Computed values

| Compound | Case | Theory | Distance from the Bi atom to its nearest neighbour, Te (charge -2) [Å] | Displacement of the Bi atom from the lattice site (charge -2) [Å] |
|---|---|---|---|---|
| 2H-molybdenum ditelluride | Bi-on-Mo substitution (BiMo) | HSE | 2.93 | 0.35 |